## Pca2_1 Hf0.5Zr0.5O2 (011) slab in vacuum (8 cation layers), polar axis c, Hf and Zr in alternate planes, at +1.5% biaxial strain, bare, faces named by its polarization as cut
r²SCAN+rVV10 results
remark: not checked against measurements; the film left that phase as it relaxed, and what it became depends on the search
excess normal force per unit width per face along the 5.33 Å cell edge (positive in tension): -5.29 N/m
excess stress per surface transverse to the 5.33 Å cell edge (positive values tensile): 8.53 N/m
excess shear stress abs(σ_12) per slab surface (axis 1 along the 5.33 Å lattice vector): 0.11 N/m